First-principles data

With HISS, we obtain for interstitial H in amorphous In-Ga-Zn oxide (In:Ga:Zn = 3:2:1) (mean over sites) (remark: a learned potential made the glass; not checked against measurements; in r2SCAN it would probably ionise first at some sites) a smallest activation energy for an elementary H jump between metal cations, charge state -1 of 0.85 eV.